Computed values

compound & system & method & remark & standard deviation of per-atom In 1s binding-energy shifts in the initial-state approximation [eV] & lowest initial-state In 1s BE shift relative to the site average [eV] & highest initial-state In 1s core-level shift (CLS) with respect to the atoms' mean binding energy [eV] \\
\hline
amorphous In-Ga-Zn oxide (In:Ga:Zn = 1:3:2) & 12 In atoms, defect-free, quenched sample 6 & r2SCAN & not checked against measurements; a learned potential made the glass & 0.24 & -0.35 & 0.51 \\
non-crystalline In–Ga–Zn oxide with [In]:[Ga]:[Zn] = 2:3:1 & 24 In atoms, defect-free, quenched sample 3 & r2SCAN & not checked against measurements; a learned potential made the glass & 0.31 & -0.53 & 0.67 \\